When monoclinic Pd2InF8 in C2/m, #12 is calculated with PET-MAD-S 1.6 (machine-learned potential) (remark: without LO-TO splitting), the maximum zone-center phonon frequency (no LO-TO splitting) is 584 cm-1.
When ScGaAl2N4 in Cmmm is calculated with DFT (PBEsol) (remark: without LO-TO splitting), the maximum zone-center phonon frequency (no LO-TO splitting) is 734 cm-1.
We ran GFN1-xTB (tight binding) on TaNb7 in P4/mmm (remark: without LO-TO splitting) and found that its maximum zone-center phonon frequency (no LO-TO splitting) is 167 cm-1.
We ran PET-OMat-S (machine-learned potential) on rhombohedral Sr2PdZn in R3m, #160 (remark: without LO-TO splitting) and found that its maximum zone-center phonon frequency (no LO-TO splitting) is 182 cm-1.
When In3GaSe4 in R3m (-0.8% uniaxial strain along [11-20]) is calculated with r2SCAN+D3(BJ) (remark: without LO-TO splitting), the maximum zone-center phonon frequency (no LO-TO splitting) is 264 cm-1.
We ran hybrid DFT (HSE06) on D03 Fe3Ge (uniaxial strain ε = +2.4% along [111]) (remark: without LO-TO splitting) and found that its maximum zone-center phonon frequency (no LO-TO splitting) is 262 cm-1.
When orthorhombic Li3Ti3Ir3SnSi2 in Imm2, #44 (+0.75% biaxial strain parallel to (100)) is calculated with PET-OMAD-S (machine-learned potential) (remark: without LO-TO splitting), the maximum zone-center phonon frequency (no LO-TO splitting) is 474 cm-1.
When monoclinic NaLi3B2F10 in C2/m, #12 ((001)-plane biaxial strain: +1%, cell clamped out of plane) is calculated with DFT (PBEsol) (remark: without LO-TO splitting), the maximum zone-center phonon frequency (no LO-TO splitting) is 1071 cm-1.
When orthorhombic In3Al in Cmmm, #65 is calculated with optPBE-vdW (remark: without LO-TO splitting), the maximum zone-center phonon frequency (no LO-TO splitting) is 136 cm-1.
We ran PET-OMat-S (machine-learned potential) on cubic NiSnSb in F-43m, #216 (remark: without LO-TO splitting) and found that its maximum zone-center phonon frequency (no LO-TO splitting) is 134 cm-1.
We ran DFT (r2SCAN) on monoclinic HfSnO4 in P21/c, #14 (remark: without LO-TO splitting) and found that its maximum zone-center phonon frequency (no LO-TO splitting) is 788 cm-1.
When tetragonal Hf2Rh2AsP in P-4m2, #115 is calculated with DFT (r2SCAN) (remark: without LO-TO splitting), the maximum zone-center phonon frequency (no LO-TO splitting) is 270 cm-1.